An interstitial tungsten atom (W$_\text{i}$) in 4H-carborundum was studied in r²SCAN (remark: the spin is unsure; a lower state may be missing), where its unpaired electron count at charge +4 equals 0.0, its unpaired electron count at charge +3 equals 1, its unpaired electron count at charge +2 equals 0.0, its unpaired electron count at charge +1 equals 1, its unpaired electron count at charge 0 equals 0.0 and its local magnetic moment on the W atom in charge state +3, within its PAW sphere equals 0.47 μB.
Si on Zr's site in ZrO2 (P42/nmc) was studied in r²SCAN (remark: a lower state may be missing), where its unpaired electron count at charge +4 equals 0.0.
Within r²SCAN, a lead substitutional on gallium (PbGa) in monoclinic gallia (4i Wyckoff site, 6 O neighbours, mean distance 2.00 Å) is found to have an unpaired electron count at charge +1 of 0.0, an unpaired electron count at charge 0 of 1, an unpaired electron count at charge -1 of 0.0 and a local magnetic moment on the Pb atom in charge state 0, within its PAW sphere of 0.26 μB.
Rh on Al's site in zinc-blende AlAs (F-43m) was studied in r²SCAN (remark: the spin is unsure), where its unpaired electron count at charge +2 equals 0.0 and its unpaired electron count at charge +1 equals 1.
Within r²SCAN, Sc on Si's site in β-Si3N4 (P63/m) is found to have an unpaired electron count at charge 0 of 1, an unpaired electron count at charge -1 of 0.0, an unpaired electron count at charge -2 of 1 and a local magnetic moment on the Sc atom in charge state -2, within its PAW sphere of 0.31 μB.
Ce on Mo's site in 2H-MoS2 (P63/mmc) was studied in r²SCAN+rVV10 (remark: the spin is unsure), where its unpaired electron count at charge -1 equals 1, its unpaired electron count at charge -2 equals 0.0 and its local magnetic moment on the Ce atom in charge state -1, within its PAW sphere equals 0.11 μB.
Within r²SCAN, a copper substitutional on silicon (CuSi) in sinoite (disilicon dinitride oxide) (remark: the spin is unsure) is found to have an unpaired electron count at charge +1 of 2, an unpaired electron count at charge 0 of 3, an unpaired electron count at charge -1 of 2, an unpaired electron count at charge -2 of 1, an unpaired electron count at charge -3 of 0.0 and a local magnetic moment on the Cu atom in charge state +1, within its PAW sphere of 0.67 μB.
Within r²SCAN, an antimony substitutional on sulfur (SbS) in zinc-blende cadmium(II) sulfide (remark: the spin is unsure) is found to have an unpaired electron count at charge +5 of 0.0, an unpaired electron count at charge +3 of 0.0, an unpaired electron count at charge 0 of 1 and an unpaired electron count at charge -1 of 0.0.
Within r²SCAN, a cobalt substitutional on aluminum (CoAl) in zinc-blende aluminium phosphide is found to have an unpaired electron count at charge +1 of 1, an unpaired electron count at charge 0 of 2, an unpaired electron count at charge -1 of 3, a local magnetic moment on the Co atom in charge state +1, within its PAW sphere of 1.07 μB, a local magnetic moment on the Co atom in charge state 0, within its PAW sphere of 1.80 μB and a local magnetic moment on the Co atom in charge state -1, within its PAW sphere of 2.21 μB.
Within r²SCAN, an interstitial molybdenum atom (Mo$_\text{i}$) in tetragonal HfO$_{2}$ (hafnium dioxide) (P4$_{2}$/nmc) (remark: the spin is unsure; a lower state may be missing) is found to have an unpaired electron count at charge +6 of 0.0, an unpaired electron count at charge +5 of 1, an unpaired electron count at charge +4 of 0.0, an unpaired electron count at charge +3 of 1, an unpaired electron count at charge +2 of 0.0 and an unpaired electron count at charge +1 of 1.
A ruthenium substitutional on niobium (RuNb) in ferroelectric LN was studied in r²SCAN (remark: the spin is unsure), where its unpaired electron count at charge -3 equals 0.0, its local magnetic moment on the Ru atom in charge state +2, within its PAW sphere equals 0.63 μB, its local magnetic moment on the Ru atom in charge state +1, within its PAW sphere equals 1.29 μB, its local magnetic moment on the Ru atom in charge state 0, within its PAW sphere equals 1.99 μB, its local magnetic moment on the Ru atom in charge state -1, within its PAW sphere equals 1.48 μB and its local magnetic moment on the Ru atom in charge state -2, within its PAW sphere equals 0.84 μB.
Zn on Al's site in InAl7N8 (Cm) (an ordered alloy, on the 4b site with 4 N neighbours at a mean 1.90 Å) was studied in r²SCAN, where its unpaired electron count at charge 0 equals 1 and its unpaired electron count at charge -1 equals 0.0.